Simulation summary

Task: estimate the r²SCAN result for a neutral B vacancy in BaBiBO4 (space group P-1) (28-atom cell).
Answer: net spin magnetic moment per cell 1 Bohr magnetons and max. atomic spin moment m$_s$ 0.583 Bohr magnetons

Q: What does PET-MAD-S 1.6+D3(BJ) (machine-learned potential) give for K2SBrCl5 (space group I4mm)?
A: The mean atomic volume is 25.5 Å³ per atom.